r2SCAN run on NiPtCu2 (C2/m) finished: magnetic moment = 0.00 μB/atom
r2SCAN run on tetragonal Co4 Ga1 V3 (P4/mmm) finished: magnetic moment = 0.75 μB/atom
r2SCAN run on tetragonal Sc3 Si2 (P4/mbm) finished: magnetic moment = 0.12 μB/atom
r2SCAN run on tetragonal Fe2 Ir1 Ta1 (P4/mmm) finished: magnetic moment = 0.00 μB/atom
r2SCAN run on tetragonal Fe2 Mn1 Rh3 (P4/mmm) finished: magnetic moment = 2.31 μB/atom
r2SCAN run on tetragonal Sc3 Ti1 Zn4 (P4/mmm) finished: magnetic moment = 0.00 μB/atom
r2SCAN run on rhombohedral Cr9 Ru4 (R-3m) finished: magnetic moment = 0.00 μB/atom
r2SCAN+U+rVV10 run on CsZn2CrI8 (R-3) finished: magnetic moment = 0.25 μB/atom
r2SCAN+U run on tetragonal O12 Sr4 Ti3 V1 (I4/mmm) finished: magnetic moment = 0.00 μB/atom
r2SCAN run on orthorhombic Cr6 Ge6 Y1 (Amm2) finished: magnetic moment = 0.00 μB/atom
r2SCAN+U run on BaFeSi4O10 (P4/nmm) finished: magnetic moment = 0.25 μB/atom
r2SCAN run on cubic Co1 Ga1 Ni1 Sc1 (F-43m) finished: magnetic moment = 0.00 μB/atom